stannic sulfide (Fd3̄m), +2% uniaxial strain along [110], other dimensions held by revTPSS -> E_strain 2.224 meV/atom, σ_uniaxial (tensile > 0) 1.502 GPa